Computed values

compound; space group; case; functional; remark; isotropic ²⁹Si hyperfine coupling a [MHz]; axial ²⁹Si hyperfine coupling b (A∥ = a + 2b) [MHz]
4H-SiC; P63mc; Cr on Si's site, 4H polytype, charge -2, spin 2, on the quasi-cubic site of Si, about C3v symmetry, nucleus: Si with 4 C at 1.83 to 1.91 Å, 3.07 Å from the atom with the most spin, mean of 3 alike; r2SCAN on HSE06 geometries; the isotropic part lacks core polarization; -6.75; -0.66
diamond cubic Si; Fd-3m; (C_i–Al_Si) defect complex, charge 0, spin 1/2, about C2v symmetry, nucleus: Si with 3 Si at 2.33 to 2.34 Å and 1 Al at 2.35 Å, 3.51 Å from the atom with the most spin, mean of 2 alike; PBEsol on HSE06 geometries; the isotropic part lacks core polarization; -36.2; -3.69
β-Si3N4; -; (V_Si–C_Si) defect complex, charge 0, spin 1, about C1 symmetry, nucleus: Si with 4 N at 1.72 to 1.74 Å, 1.72 Å from the atom with the most spin; PBEsol on HSE06 geometries; "the ground state is unsure; the isotropic part lacks core polarization"; 9.80; -0.64
α-quartz SiO2; -; (H_i–Zr_Si) defect complex, charge 0, spin 1/2, about C1 symmetry, nucleus: Si with 4 O at 1.61 to 1.67 Å, 3.14 Å from the atom with the most spin; r2SCAN on HSE06 geometries; "this charge is never the stable one; the isotropic part lacks core polarization"; -19.1; -4.83
zinc-blende Si0.5Ge0.5; -; V_Ge defect, an ordered alloy, charge -3, spin 1/2, about C2v symmetry, nucleus: Si with 4 Ge at 2.41 to 2.46 Å, 4.39 Å from the atom with the most spin, mean of 2 alike; r2SCAN on HSE06 geometries; "a lower, rearranged state exists; the state is in doubt; the isotropic part lacks core polarization"; -44.2; -5.13